Calculated properties

V5Ru2Fe [I4/mmm], +2% uniaxial strain along [001] / LDA / DOS within ~0.2 eV of EF: 0.928 states/eV per atom
Ta2TiHfSi4 [Pmmm, no. 47] / rMS-RPBEl / DOS within ~0.2 eV of EF: 0.479 states/eV per atom
B2 CuPd [Pm-3m, no. 221] / r2SCAN-L / DOS within ~0.2 eV of EF: 0.899 states/eV per atom / average Fermi velocity: 3.186 10⁵ m/s
MnBiF6 [R-3, no. 148] / r²SCAN / DOS within ~0.2 eV of EF: 0.414 states/eV per atom / spin polarization near the Fermi level: 100 % / highest spin magnetic moment among all atomic sites: 3.790 μ_B
FeMo4W5 [P4/mmm, no. 123], cell parameters taken from Nb5Mo4Fe / MS-PBEl / DOS within ~0.2 eV of EF: 0.492 states/eV per atom / spin polarization near the Fermi level: -6.21 % / highest spin magnetic moment among all atomic sites: 2.160 μ_B
InPd3Ag3Sb [Imm2, no. 44] / r2SCAN+SOC / DOS within ~0.2 eV of EF: 0.357 states/eV per atom
ZnHg2PbTe4 [R3m, no. 160] / r²SCAN / DOS within ~0.2 eV of EF: 0.342 states/eV per atom
NbW5Mo [Fmm2], +1% biaxial strain in the (010) plane / PBEsol / DOS within ~0.2 eV of EF: 0.438 states/eV per atom / E_strained − E_unstrained: 5.011 meV/atom / average in-plane normal stress (+ tensile, − compressive): 4.947 GPa
SnGe [P63mc] / r²SCAN / DOS within ~0.2 eV of EF: 0.019 states/eV per atom
Sn4GaMg3 [Pmmm, no. 47], biaxial ε∥ = +1%, (001) plane / rMS-RPBEl / DOS within ~0.2 eV of EF: 0.437 states/eV per atom
RuTi4Al5 [P4/mmm] / r2SCAN+SOC / DOS within ~0.2 eV of EF: 0.758 states/eV per atom
SnInAu6 [Cmmm, no. 65], +2.25% shear, axes [100] and [010] / AM05 / DOS within ~0.2 eV of EF: 0.371 states/eV per atom
CdAg2AuSc4 [R-3m, no. 166] / r²SCAN / DOS within ~0.2 eV of EF: 0.755 states/eV per atom / G_Hill: 36.40 GPa / aggregate Young's modulus Y (VRH): 96.29 GPa / C11: 149.3 GPa / C12: 68.66 GPa / C13: 53.18 GPa
1T-titanium disulfide, +3% shear, axes [1-100] and [11-20] / rev-vdW-DF2 / DOS within ~0.2 eV of EF: 0.181 states/eV per atom / average Fermi velocity: 2.971 10⁵ m/s / E_strained − E_unstrained: 2.964 meV/atom / shearing stress (τ): 1.710 GPa
Sr2Zn4GeSi3 [P-4m2], +2% biaxial strain in the (001) plane / HSE06 / DOS within ~0.2 eV of EF: 0.187 states/eV per atom
HfW3C2N2 [R-3m], on the lattice of HfTi3C2N2 / r²SCAN / DOS within ~0.2 eV of EF: 0.544 states/eV per atom
TaMoTiC3 [P3m1, no. 156], -3% axial strain along [0001] at fixed cross-section / r²SCAN / DOS within ~0.2 eV of EF: 0.376 states/eV per atom / E_strained − E_unstrained: 17.16 meV/atom / uniaxial stress (+ tensile, − compressive): -17.60 GPa
TlAuSc2 [P4/mmm, no. 123] / PBEsol / DOS within ~0.2 eV of EF: 0.858 states/eV per atom / average Fermi velocity: 3.308 10⁵ m/s / G_Hill: 31.18 GPa / aggregate Young's modulus Y (VRH): 83.75 GPa / C11: 116.1 GPa / C12: 72.36 GPa
Pt2Co3Fe3 [Fmmm, no. 69], biaxial ε∥ = -2.25%, (010) plane / HSE06 (remark: doubtful: the cells may be in different spin or electronic states, so their differences needn't come from the stated change) / DOS within ~0.2 eV of EF: 0.321 states/eV per atom / spin polarization near the Fermi level: -50.00 % / highest spin magnetic moment among all atomic sites: 3.353 μ_B
RhMoTi2 [Fm-3m, no. 225] / WC / DOS within ~0.2 eV of EF: 0.930 states/eV per atom / average Fermi velocity: 3.490 10⁵ m/s
A15 CoV3, biaxial ε∥ = +2%, (110) plane / HISS / DOS within ~0.2 eV of EF: 0.269 states/eV per atom / E_strained − E_unstrained: 12.36 meV/atom / average in-plane normal stress (+ tensile, − compressive): 7.942 GPa
InCu2Li6 [Immm, no. 71], cell parameters taken from Cu2Au6In / SOGGA11 (remark: doubtful: it relaxed to a cell whose proportions differ from the given one's by over 8%) / DOS within ~0.2 eV of EF: 0.462 states/eV per atom
AlNi7 [I4/mmm, no. 139] / MS0 / DOS within ~0.2 eV of EF: 0.646 states/eV per atom / spin polarization near the Fermi level: -43.74 % / highest spin magnetic moment among all atomic sites: 0.828 μ_B
TbPtC2 [Amm2], -1% uniaxial strain along [100] / mBEEF / DOS within ~0.2 eV of EF: 0.786 states/eV per atom / average Fermi velocity: 1.345 10⁵ m/s / spin polarization near the Fermi level: -77.88 % / highest spin magnetic moment among all atomic sites: 5.616 μ_B